PBEsol gives PbTaTe3 (space group P6_3/mmc) (P = 3 GPa) a V/N of 27.4 Å^3/atom. PBE0@PBE gives YLuSi2O7 (space group C2) (under biaxial strain of -2.25% in the (001) plane, other dimensions fixed) a calculated E_g of 7.73 eV.